Computed values

HCl on amorphous SiO2 bearing 4.1 nm⁻² F, coverage 0.69 per nm², intact by r²SCAN+rVV10 (remark: one small patch, and a learned potential made the glass; the surface is metastable, as it has a lower form) => surface deformation energy 0.01 eV, molecular deformation energy on adsorption 0.00 eV, interaction term of the adsorption energy, with adsorbate and surface in their deformed geometries -0.29 eV, adsorption energy contribution from nonlocal vdW correlation -0.14 eV, ΔZPE of adsorption 0.04 eV, maximum adsorbate vibrational wavenumber (harmonic approximation) 2915 cm⁻¹